Calculated properties

With r2SCAN+rVV10, we obtain for a short-circuited TaN(111)/Hf0.5Zr0.5O2(001)/TaN(111) capacitor with a polar Pca2_1 film and Ta-terminated electrodes (8 cation planes thick, ordered alloy, rock-salt TaN strained to fit the film, abrupt single-domain model, polarization counted from cubic fluorite, with 1/2 O removed for each outermost cation at its top interface, polarized toward the top interface, at the interface that the polarization points toward) (remark: not checked against measurements; an electrode reconstructed; the film reconstructed here) a N_contacts/A for O(film)–Ta(electrode) of 11.4 per nm², a shortest O(film)–Ta(electrode) distance of 2.13 Å, an average length of interfacial contacts between O atoms of the film and Ta atoms of the electrode of 2.19 Å, a N_contacts/A for Zr(film)–Ta(electrode) of 16.4 per nm², a shortest Zr(film)–Ta(electrode) distance of 2.80 Å and an average length of interfacial contacts between Zr atoms of the film and Ta atoms of the electrode of 3.34 Å.